Compound	Space group	Functional	Result
TlBO2	P41	r²SCAN	Pugh ratio (K/G) 1.62; longitudinal wave velocity 2.51 km s⁻¹; speed of sound (transverse waves) 1.46 km s⁻¹; average acoustic velocity 1.62 km s⁻¹; Debye temperature 191 K; minimum lattice thermal conductivity 0.47 W m⁻¹ K⁻¹
TiVZn4	P4/mmm	r²SCAN	volume per atom 14.2 A^3/atom
palladium silicide (Pd13Si2)	No. 2	r²SCAN	elastic modulus c11 231 GPa; elastic modulus c12 144 GPa; elastic modulus c13 132 GPa; elastic modulus c22 224 GPa; elastic modulus c23 155 GPa; elastic modulus c33 182 GPa
Ir2ZrHfLi2Ge2	No. 115	r²SCAN	volume per atom 15.2 A^3/atom
HfTe2S6	No. 12	r²SCAN+rVV10	valence band DOS mass 0.98 m0; 300 K effective density of valence-band states N_V 2.4e+19 per cm³; splitting of the top two valence bands 0.56 eV
EuPt4Hg intermetallic	No. 216	r²SCAN	average QTAIM charge of Eu 1.52 e; average QTAIM charge of Pt -0.41 e; average QTAIM charge of Hg 0.13 e
Sc8CoAu2 intermetallic	No. 12	r²SCAN	zz component of the Co electric-field-gradient tensor in its principal axis system -2.93 ×10²¹ V/m²; asymmetry parameter of the electric field gradient at Co 0.53; abs(C_Q) for Co 29.8 MHz; highest Co NQR frequency 6.19 MHz
LaYRhPd	Amm2	r²SCAN	CIELAB lightness 78; colour parameter a* 0.00; CIE 1976 b* coordinate 4; colour coordinate C* (CIELAB) 4